DFT results

We ran r²SCAN on Sc2Pd5In (space group Pbam) and found that its mean net atomic charge of Sc from Bader analysis is 1.66 e, its mean net atomic charge of Pd from Bader analysis is -0.73 e and its mean net atomic charge of In from Bader analysis is 0.34 e.